Calculated properties

Within r2SCAN, ZnS (wurtzite), Ca content 4.17% of cation sites (fully relaxed Zn46Ca2S48 supercell, one special quasi-random structure) (remark: not checked against measurements) is found to have a thickness-extensional coupling factor squared, k_t² of 0.7 %.
wurtzite GaN co-doped with Be (4.17% of cation sites) and Ge (4.17% of cation sites) (fully relaxed Ga44Be2Ge2N48 supercell, one special quasi-random structure) was studied in LDA (remark: not checked against measurements), where its thickness-extensional coupling factor squared, k_t² equals 1.5 %.